PBEsol on HSE06 geometries predicts that the (Hf_Al + Hf_Al) complex in wurtzite AlN (charge 0, spin 1, about Cs symmetry, nucleus: Al with 4 N at 1.88 to 1.91 Å, 3.04 Å from the atom with the most spin) (remark: the ground state is unsure; the isotropic part lacks core polarization) has an isotropic hyperfine parameter a for ²⁷Al of 8.90 MHz and a b(²⁷Al) = (A_∥ − A_iso)/2 of 2.28 MHz. PBEsol on HSE06 geometries gives the (O_i + Hf_Al) complex in α-Al2O3 (charge 0, spin 1/2, about C1 symmetry, nucleus: Al with 6 O at 1.83 to 2.03 Å, 1.91 Å from the atom with the most spin) (remark: this charge is never the stable one; the isotropic part lacks core polarization) an isotropic hyperfine parameter a for ²⁷Al of -10.9 MHz and a b(²⁷Al) = (A_∥ − A_iso)/2 of 0.84 MHz.